[DFT-r2SCAN] Ba2PdIn2 (space group C2/m): resistivity times mean free path along worst axis = 56.5 ×10⁻¹⁶ Ω m²
[DFT-r2SCAN] monoclinic PdRh2Ca8 (space group Cm): resistivity times mean free path along worst axis = 33.3 ×10⁻¹⁶ Ω m²